formula & space group & system & method & atomic volume [Å^3/atom] \\
\hline
Au4Ga3Bi3 & P3m1 & -0.5% biaxial strain in the (0001) plane & MACE-MPA-0 (machine-learned potential) & 24.1 \\